Within DFT-HSE06, FePd8CuNi (Cm, #8) (remark: doubtful: it includes the strain energy of another functional's geometry) is found to have a ΔE_f of -0.3 eV per atom. Co2NiPt2 (Amm2) was studied in DFT-HSE06 (remark: doubtful: it includes the strain energy of another functional's geometry), where its ΔE_f equals -0.3 eV per atom. Within r2SCAN+D3(BJ), GeSSe (P21/c, #14) is found to have a ΔE_f of -0.4 eV per atom. Ag8In3 (C2/m) was studied in DFT-r2SCAN, where its ΔE_f equals 0.0 eV per atom. LaLu3Cr4C2Si4 (Amm2) was studied in PET-OMat-S (machine-learned potential), where its ΔE_f equals -0.5 eV per atom. Within r2SCAN+rVV10, MgNi6In5 (C2/m, #12) (remark: doubtful: it includes the strain energy of another functional's geometry) is found to have a ΔE_f of -0.2 eV per atom. Within optPBE-vdW, Zr2TaTiO8 (C222) (remark: doubtful: it includes the strain energy of another functional's geometry) is found to have a ΔE_f of -3.4 eV per atom. Cd2SnGeP4 (I-4, #82) was studied in MS0 (remark: doubtful: it includes the strain energy of another functional's geometry), where its ΔE_f equals -0.1 eV per atom. Within DFT-r2SCAN, Ba3Sr3Sn2Te8 (Pm, #6) is found to have a ΔE_f of -1.6 eV per atom. Within rSCAN, ordered Mo3Sb0.5As0.5 (Pm-3, #200) is found to have a ΔE_f of 0.1 eV per atom. Sc8MnFeCu6 (Fmmm, #69) was studied in DFT-PBEsol, where its ΔE_f equals -0.2 eV per atom. Within DFT-r2SCAN, Sr6AlInO2 (Fm-3m) is found to have a ΔE_f of -1.4 eV per atom.